DFT results

[r2SCAN+rVV10] uncovered (110) face of molybdenum, I atom (bonded to 3 Mo of the surface) of reacted HI (split into I (on Mo) and H (on Mo)), θ = 0.89 nm⁻² (remark: other products may be lower): minimum adsorbate–substrate bond length d(I–Mo) = 2.84 Å, max. I-Mo bond length (adsorbate-substrate) = 2.87 Å, vertical position with respect to the top non-H surface atom prior to adsorption = 2.3 Å